Calculated properties

Formula  Symmetry  Case  Method  Remark  Result
tetragonal SrScPd2Al  I-4m2  -  HSE06 hybrid DFT  -  lowest zone-centre optic mode frequency (negative when imaginary) 101.7 cm^-1
FeNi2Cu  P4/mmm  on the lattice of FePd2Cu  HSE06 hybrid DFT  -  lowest zone-centre optic mode frequency (negative when imaginary) 95.20 cm^-1
8H-SiC  -  -  GFN1-xTB (tight binding)  -  lowest zone-centre optic mode frequency (negative when imaginary) 95.77 cm^-1
wolframite-type NiMoO4  -  (010)-plane biaxial strain: -1%  MACE-MPA-0 (machine-learned potential)  not the ground state  lowest zone-centre optic mode frequency (negative when imaginary) 102.2 cm^-1
cubic TiFe4Pd  F-43m  -  EAM (force field)  -  lowest zone-centre optic mode frequency (negative when imaginary) 107.6 cm^-1
LaPt3B  P4mm  -  DFT (PBEsol)  -  lowest zone-centre optic mode frequency (negative when imaginary) 83.40 cm^-1; phonon-induced electrical resistivity parallel to the basal plane at 300 K 8.190 μΩ-cm; e-ph resistivity at 300 K (I ∥ c) 8.205 μΩ-cm; dimensionless electron–phonon coupling λ_el-ph 0.092; electron mean free path (EMFP) at 300 K 39.95 nm
rhombohedral SrPd  R-3m  using the SrCu cell parameters  PET-MAD-S 1.6 (machine-learned potential)  -  lowest zone-centre optic mode frequency (negative when imaginary) 32.67 cm^-1
tetragonal Cd2SiS4  I-42m  +3% uniaxial deformation along [100]  DFT (PBEsol)  -  lowest zone-centre optic mode frequency (negative when imaginary) 62.39 cm^-1; direction-averaged optical dielectric constant 5.497; mean long-wavelength refractive index 2.345
monoclinic Y4VP2Se  P2/m  -  r2SCAN meta-GGA  -  lowest zone-centre optic mode frequency (negative when imaginary) 52.93 cm^-1
rhombohedral GaAl3P2As2  R3m  using the GaAl3P2Sb2 cell parameters  DFT (PBEsol)  -  lowest zone-centre optic mode frequency (negative when imaginary) 62.98 cm^-1
monoclinic V2S5  P2_1/m  -  r2SCAN+D3(BJ)  -  lowest zone-centre optic mode frequency (negative when imaginary) 75.76 cm^-1
cubic La6Al2O  Fm-3m  -  r2SCAN meta-GGA  -  lowest zone-centre optic mode frequency (negative when imaginary) 18.27 cm^-1
hexagonal BaCu2  P6/mmm  -  r2SCAN meta-GGA  -  lowest zone-centre optic mode frequency (negative when imaginary) 97.57 cm^-1
tetragonal LaRu2Ge2  I4/mmm  -  optB88-vdW  -  lowest zone-centre optic mode frequency (negative when imaginary) 102.6 cm^-1
YBr2Cl  P1  -  PET-OMat-S+D3(BJ) (machine-learned potential)  -  lowest zone-centre optic mode frequency (negative when imaginary) 43.31 cm^-1
orthorhombic GaAlAs2  Pmm2  -  r2SCAN meta-GGA  -  lowest zone-centre optic mode frequency (negative when imaginary) 63.44 cm^-1; direction-averaged optical dielectric constant 9.690; mean long-wavelength refractive index 3.113